Computed values

Compound  Symmetry  Case  Functional  Result
CuNaSe  P63/mmc  -  PET-OMAD-S (machine-learned potential)  bulk modulus K 42 GPa
Cu2CdO4  I41/a  -1.5% biaxial strain in the (001) plane  HSE  V/N 10.6 Å³/atom